Calculated properties

Calculations on an In atom occupying a Zn lattice site (In_Zn) in a sheet of SnZnS2 (1 in 8) with HSE yield a calculated widest band gap in the vicinity of the Fermi level of 0.974 eV, a calculated E_gap (HOMO-LUMO) of 0.816 eV, a total spin moment ms of the cell of 1 Bohr magnetons and a highest spin moment of any atom of 0.145 Bohr magnetons.
With GFN1-xTB (tight binding), we obtain for a neutral Si vacancy (V_Si) (next to 4 C) in Si4C3Sn (R3m, No. 160) (32-atom cell) an electronic DOS in a window of about ±0.4 eV centered on the Fermi energy of 0.313 states/eV per atom.
Calculations on the (11-20) surface plane of Zr3NbC2N2 (R-3m, No. 166) (4.8 Å film) with HSE yield a calculated bandgap of 0.00 eV.
Calculations on a Ta atom occupying a Pt lattice site (Ta_Pt) (site 1 of 2) in VPt3S8 (P-3m1, No. 164) (1 in 9) with r2SCAN+rVV10 yield an a-axis length of 3.480 Å, a cell length c of 21.70 Å, a doped-site bond distance d_avg, averaged over the 6 nearest neighbours of 2.463 Å and a relative change in volume per atom of 2.166 %.